* Lu2Si2O7 [C2/m]: DFT-HSE06 average electron effective mass 0.47 m0
* HgSiSe [P3m1], pressurized to 2 GPa: DFT-HSE06 calculated VBM–CBM gap 0.00 eV
* C16H4Br4N4 [P-1], +2.4% biaxial strain in the (100) plane: HSEsol calculated direct band gap 2.362 eV, direction-averaged hole mass mh (harmonic mean) 1.519 m0
* TiFe2Ga [Fm-3m], +1.5% biaxial strain in the (001) plane: DFT-PBEsol total magnetic moment per atom 0.22 Bohr magnetons per atom